Simulation summary

melt-quenched amorphous InGaZnO<sub>4</sub> (quench rate 270 K/ps), Zn atom (bonded to 4 O; to 5 O without the defect; 2.31 Å from the defect) at an O vacancy holding one H (charge +1; as H on metal; the missing O was bonded to 1 In and 3 Zn; nearest metals Zn at 1.9 Å, Zn at 1.9 Å, Zn at 2.3 Å, In at 2.4 Å and Ga at 3.6 Å) | HSE06 on r²SCAN geometries (remark: such values missed their lab check; a learned potential made the glass) | ⁶⁷Zn quadrupole coupling C_Q (eQV_zz/h) 32.5 MHz
a-InZnO (In:Zn = 1:1), Zn atom (bonded to 5 O at 1.95 to 2.27 Å), defect-free, melt-quenched sample 3 | HSE06 on r²SCAN geometries (remark: such values missed their lab check; a learned potential made the glass; the sign means little, as η is near 1) | ⁶⁷Zn quadrupole coupling C_Q (eQV_zz/h) 19.5 MHz
amorphous In-Ga-Zn oxide (In:Ga:Zn = 1:1:4), Zn atom (bonded to 4 O; 3.75 Å from the defect) at interstitial H (charge -1; as H on metal; nearest metals Ga at 1.5 Å, Ga at 2.3 Å, Zn at 2.5 Å, Zn at 3.0 Å and Ga at 3.1 Å) | LAK on r²SCAN geometries (remark: such values missed their lab check; a learned potential made the glass; usually not the lowest form at this charge) | ⁶⁷Zn quadrupole coupling C_Q (eQV_zz/h) 13.3 MHz
a-InZnO (In:Zn = 1:5), Zn atom (bonded to 5 O at 2.06 to 2.09 Å), defect-free, melt-quenched sample 1 | r²SCAN with semicore states (remark: such values missed their lab check; a learned potential made the glass) | ⁶⁷Zn quadrupole coupling C_Q (eQV_zz/h) 15.2 MHz
amorphous 1:2:1 indium-gallium-zinc oxide, Zn atom (bonded to 4 O; to 5 O without the defect; 2.62 Å from the defect) at an O vacancy (charge +2; the missing O was bonded to 1 In and 2 Ga; nearest metals Ga at 2.0 Å, In at 2.4 Å, Ga at 2.6 Å, Zn at 2.6 Å and In at 3.2 Å) | LAK on r²SCAN geometries (remark: such values missed their lab check; a learned potential made the glass; includes a lasting rearrangement of the glass) | ⁶⁷Zn quadrupole coupling C_Q (eQV_zz/h) -16.8 MHz
a-GaZnO (Ga:Zn = 1:5), Zn atom (bonded to 4 O; 2.64 Å from the defect) at interstitial H (charge -1; as a hydroxyl; nearest metals Zn at 2.4 Å, Zn at 2.4 Å, Zn at 2.6 Å, Zn at 2.6 Å and Zn at 2.7 Å) | LAK on r²SCAN geometries (remark: such values missed their lab check; a learned potential made the glass; metals trap two of the electrons, and in HSE06 such forms are almost never as stable as charge +1; includes a lasting rearrangement of the glass; the sign means little, as η is near 1) | ⁶⁷Zn quadrupole coupling C_Q (eQV_zz/h) 25.8 MHz
a-InZnO (In:Zn = 1:3), Zn atom (bonded to 3 O and 1 H; to 5 O without the defect; 1.74 Å from the defect) at an O vacancy holding one H (charge -1; as H on metal; the missing O was bonded to 1 In and 3 Zn; nearest metals Zn at 1.5 Å, Zn at 2.0 Å, Zn at 2.1 Å, In at 2.1 Å and In at 3.5 Å) | r²SCAN (remark: such values missed their lab check; a learned potential made the glass; it may ionize in a larger cell; metals trap two of the electrons, and in HSE06 such forms are almost never as stable as charge +1) | ⁶⁷Zn quadrupole coupling C_Q (eQV_zz/h) -15.5 MHz | η (EFG) 0.88
amorphous 1:3:6 indium-gallium-zinc oxide, Zn atom (bonded to 4 O; 4.00 Å from the defect) at interstitial H (charge +1; as a hydroxyl; nearest metals Zn at 2.5 Å, Zn at 2.7 Å, In at 2.7 Å, Zn at 2.7 Å and Ga at 2.8 Å) | r²SCAN (remark: such values missed their lab check; a learned potential made the glass; includes a lasting rearrangement of the glass) | ⁶⁷Zn quadrupole coupling C_Q (eQV_zz/h) -17.6 MHz | η (EFG) 0.86
amorphous 3:1:2 indium-gallium-zinc oxide, Zn atom (bonded to 4 O; 2.88 Å from the defect) at an O vacancy holding two H (charge +2; as one H on metal and a hydroxyl; the missing O was bonded to 2 In, 1 Ga and 1 Zn; nearest metals In at 2.0 Å, In at 2.2 Å, Ga at 2.2 Å, Zn at 2.9 Å and Ga at 3.4 Å) | HSE06 on r²SCAN geometries (remark: such values missed their lab check; a learned potential made the glass) | ⁶⁷Zn quadrupole coupling C_Q (eQV_zz/h) -30.9 MHz
amorphous In-Ga-Zn oxide (In:Ga:Zn = 1:1:2), Zn atom (neighbours O at 1.90, 1.92, 2.02 and 2.15 Å; nearest metal Zn at 2.92 Å; 2.46 Å from the defect) at interstitial H (charge +1; as a hydroxyl; nearest metals Zn at 2.3 Å, Zn at 2.5 Å, Ga at 2.5 Å, In at 2.9 Å and Ga at 3.0 Å) | r²SCAN (remark: such values missed their lab check; a learned potential made the glass) | ⁶⁷Zn quadrupole coupling C_Q (eQV_zz/h) -27.3 MHz | η (EFG) 0.73
amorphous 2:1:3 indium-gallium-zinc oxide, Zn atom (bonded to 5 O; to 4 O without the defect; 2.91 Å from the defect) at interstitial H (charge -1; as a hydroxyl; nearest metals Zn at 2.5 Å, Zn at 2.6 Å, In at 2.7 Å, In at 2.9 Å and Zn at 2.9 Å) | LAK on r²SCAN geometries (remark: such values missed their lab check; a learned potential made the glass; it may ionize in a larger cell; metals trap two of the electrons, and in HSE06 such forms are almost never as stable as charge +1) | ⁶⁷Zn quadrupole coupling C_Q (eQV_zz/h) 21.5 MHz